Simulation summary

a learned potential gives Eu2Pd5AuH (Pmmm) a height above the crystal of the lowest other structure that a search finds, as a learned potential, and not DFT, relaxes both of -27 meV per atom.
a learned potential gives Y2TlAs (P63/mmc) a height above the crystal of the lowest other structure that a search finds, as a learned potential, and not DFT, relaxes both of -34 meV per atom.
a learned potential predicts that Mn2V5O8 (C2/m) has a height above the crystal of the lowest other structure that a search finds, as a learned potential, and not DFT, relaxes both of -6 meV per atom.
a learned potential gives AlRuO4 (I41md) a height above the crystal of the lowest other structure that a search finds, as a learned potential, and not DFT, relaxes both of 10 meV per atom.
a learned potential gives Mg2NiSi (P63/mmc) a height above the crystal of the lowest other structure that a search finds, as a learned potential, and not DFT, relaxes both of -107 meV per atom.
a learned potential gives Cs2AgCl4 (Cmce) a height above the crystal of the lowest other structure that a search finds, as a learned potential, and not DFT, relaxes both of 6 meV per atom.
a learned potential gives Pd3Zn4 (I4/mmm) a height above the crystal of the lowest other structure that a search finds, as a learned potential, and not DFT, relaxes both of -5 meV per atom.